Relaxed structures from a DFT study of an ordered monolayer of the phosphonic acid C6H7O3P (R-PO(OH)2 → RPO3H* + ½ H2, R = phenyl) on bare Au(111)

They can include metastable forms, forms that only their symmetry keeps from distorting, and reference structures, such as a clean host or a free molecule. Many lattices were held, and may come from another functional. Learned potentials proposed many of the starting structures, and made any amorphous part.

A slab (28 Au, 12 C, 12 H, 6 O and 2 P atoms), relaxed in rev-vdW-DF2 with the first 14 atoms held:
60
Lattice="-2.8994 10.0437 0 -4.3491 -2.5109 0 0 0 36" pbc="T T F"
Au -4.349 -0.837 1
Au -1.45 -0.837 1
Au -2.899 1.674 1
Au -4.349 4.185 1
Au -1.45 4.185 1
Au -5.799 6.696 1
Au -2.899 6.696 1
Au -2.899 -1.674 3.367
Au -4.349 0.837 3.367
Au -1.45 0.837 3.367
Au -5.799 3.348 3.367
Au -2.899 3.348 3.367
Au -4.349 5.859 3.367
Au -2.899 8.37 3.367
Au -4.343 -2.46 5.717
Au -2.908 0.048 5.723
Au -4.334 7.554 5.721
Au -4.351 2.553 5.803
Au -1.468 2.562 5.786
Au -5.785 5.035 5.773
Au -2.887 5.052 5.811
Au -4.31 -0.818 8.119
Au -1.416 -0.766 8.077
Au -2.839 1.744 8.143
Au -5.799 6.802 8.098
Au -2.908 6.811 8.146
Au -4.365 4.272 8.194
Au -1.441 4.257 8.182
O -3.27 0.561 10.114
O -1.301 4.028 10.378
O -3.361 7.026 10.442
O -4.154 4.544 10.539
H -0.763 0.889 10.82
H -6.477 5.694 10.832
O -5.803 6.445 10.858
P -4.336 1.132 11.08
P -4.281 5.973 11.076
H -3.83 3.241 11.397
C -0.722 1.118 11.889
O -3.775 2.358 11.904
C -4.681 -0.118 12.324
H -4.314 9.201 12.457
H -1.886 5.439 12.554
C -1.09 0.14 12.81
C -3.953 6.032 12.839
C -2.648 5.747 13.275
H -5.942 6.673 13.413
C -4.64 0.163 13.696
C -4.932 6.438 13.755
H -4.319 1.151 14.034
C -1.057 0.426 14.178
C -0.65 1.689 14.619
C -2.328 5.877 14.625
H -1.352 -0.342 14.899
H -5.656 3.164 14.959
C -4.602 6.559 15.107
C -3.303 6.285 15.54
H -0.618 1.913 15.688
H -5.368 6.878 15.819
H -3.045 6.394 16.597
